First-principles data

Task: estimate the r²SCAN result for interstitial H in amorphous InGaZnO4 (cooled at 270 K/ps) (charge -1, with H bonded to In at 1.85 Å, In at 1.93 Å, and 2.48 Å from the nearest O) (remark: a learned potential made the glass; this method's wavenumbers just missed their lab check).
Answer: frequency of the highest harmonic H mode 1598 cm⁻¹ and net atomic charge of H from Bader analysis -0.47 e

Q: What does r²SCAN give for single hydrogen atom at an oxygen vacancy site in amorphous In-Ga-Sn oxide, cation ratio In:Ga:Sn = 4:1:1 (-1 charge state, H–In bond length 1.77 Å, shortest H···O distance 2.54 Å) (remark: a learned potential made the glass; this method's wavenumbers just missed their lab check)?
A: The frequency of the highest harmonic H mode is 1575 cm⁻¹ and the net atomic charge of H from Bader analysis is -0.44 e.

Q: What does r²SCAN give for amorphous indium gallium zinc oxide (In:Ga:Zn = 1:1:2 in atomic ratio) with interstitial hydrogen (defect charge -1, H bridging Zn and In at 1.68 and 1.97 Å respectively, H to nearest O 2.50 Å) (remark: a learned potential made the glass; this method's wavenumbers just missed their lab check)?
A: The frequency of the highest harmonic H mode is 1424 cm⁻¹ and the net atomic charge of H from Bader analysis is -0.45 e.

Task: estimate the r²SCAN result for single hydrogen atom at an oxygen vacancy site in amorphous In-Ga-Zn oxide, cation ratio In:Ga:Zn = 4:2:3 (defect charge -1, H bridging Ga and In at 1.59 and 2.18 Å respectively, H to nearest O 2.45 Å) (remark: a learned potential made the glass; this method's wavenumbers just missed their lab check).
Answer: frequency of the highest harmonic H mode 1766 cm⁻¹ and net atomic charge of H from Bader analysis -0.49 e

Task: estimate the r²SCAN result for amorphous indium gallium zinc oxide (In:Ga:Zn = 1:2:1 in atomic ratio) with interstitial hydrogen (charge -1, with H bonded to Zn at 1.68 Å, Ga at 1.86 Å, Zn at 2.00 Å, and 2.49 Å from the nearest O) (remark: a learned potential made the glass; this method's wavenumbers just missed their lab check).
Answer: frequency of the highest harmonic H mode 1424 cm⁻¹ and net atomic charge of H from Bader analysis -0.48 e

Q: What does r²SCAN give for amorphous indium gallium zinc oxide (In:Ga:Zn = 1:3:2 in atomic ratio) with interstitial hydrogen (defect charge -1, H bridging Zn and In at 1.78 and 1.91 Å respectively, H to nearest O 2.45 Å) (remark: a learned potential made the glass; this method's wavenumbers just missed their lab check)?
A: The frequency of the highest harmonic H mode is 1348 cm⁻¹ and the net atomic charge of H from Bader analysis is -0.47 e.

Q: What does r²SCAN give for H interstitial in amorphous Ga-Zn-O (Ga:Zn = 2:1) (defect charge -1, H bridging Ga and Zn at 1.63 and 1.76 Å respectively, H to nearest O 2.52 Å) (remark: a learned potential made the glass; this method's wavenumbers just missed their lab check)?
A: The frequency of the highest harmonic H mode is 1798 cm⁻¹ and the net atomic charge of H from Bader analysis is -0.47 e.

Q: What does r²SCAN give for single hydrogen atom at an oxygen vacancy site in amorphous In-Ga-Zn oxide, cation ratio In:Ga:Zn = 10:1:1 (H attached to In (1.84 Å) and a second In (2.05 Å), 2.36 Å from the closest O, charge state q = +1) (remark: a learned potential made the glass; this method's wavenumbers just missed their lab check)?
A: The frequency of the highest harmonic H mode is 1546 cm⁻¹ and the net atomic charge of H from Bader analysis is -0.46 e.

Task: estimate the r²SCAN result for H interstitial in amorphous In-Zn-O (In:Zn = 1:2) (H attached to In (1.86 Å) and a second In (1.94 Å), 2.63 Å from the closest O, charge state q = -1) (remark: a learned potential made the glass; this method's wavenumbers just missed their lab check).
Answer: frequency of the highest harmonic H mode 1607 cm⁻¹ and net atomic charge of H from Bader analysis -0.46 e

Task: estimate the r²SCAN result for single hydrogen atom at an oxygen vacancy site in amorphous In-Sn-Zn oxide, cation ratio In:Sn:Zn = 1:1:1 (defect charge -1, H bridging Zn and In at 1.65 and 1.96 Å respectively, H to nearest O 2.68 Å) (remark: a learned potential made the glass; this method's wavenumbers just missed their lab check).
Answer: frequency of the highest harmonic H mode 1511 cm⁻¹ and net atomic charge of H from Bader analysis -0.46 e

Q: What does r²SCAN give for single hydrogen atom at an oxygen vacancy site in amorphous In-Ga-Zn oxide, cation ratio In:Ga:Zn = 1:4:1 (H attached to Ga (1.59 Å) and a second Ga (1.99 Å), 2.46 Å from the closest O, charge state q = +1) (remark: a learned potential made the glass; this method's wavenumbers just missed their lab check)?
A: The frequency of the highest harmonic H mode is 1841 cm⁻¹ and the net atomic charge of H from Bader analysis is -0.47 e.

Task: estimate the r²SCAN result for single hydrogen atom at an oxygen vacancy site in amorphous In-Ga-Zn oxide, cation ratio In:Ga:Zn = 3:1:1 (defect charge +1, H bridging Ga and In at 1.86 and 2.29 Å respectively, H to nearest O 2.54 Å) (remark: a learned potential made the glass; this method's wavenumbers just missed their lab check).
Answer: frequency of the highest harmonic H mode 1050 cm⁻¹ and net atomic charge of H from Bader analysis -0.55 e

Q: What does r²SCAN give for a single H substituting for one O in amorphous In–Ga oxide of composition In:Ga = 2:1 (defect charge +1, H bridging Ga and In at 1.65 and 2.18 Å respectively, H to nearest O 2.38 Å) (remark: a learned potential made the glass; this method's wavenumbers just missed their lab check)?
A: The frequency of the highest harmonic H mode is 1578 cm⁻¹ and the net atomic charge of H from Bader analysis is -0.44 e.

Task: estimate the r²SCAN result for single hydrogen atom at an oxygen vacancy site in amorphous In-Ga-Zn oxide, cation ratio In:Ga:Zn = 5:1:3 (H attached to In (1.85 Å) and a second In (2.05 Å), 2.83 Å from the closest O, charge state q = +1) (remark: a learned potential made the glass; this method's wavenumbers just missed their lab check).
Answer: frequency of the highest harmonic H mode 1401 cm⁻¹ and net atomic charge of H from Bader analysis -0.43 e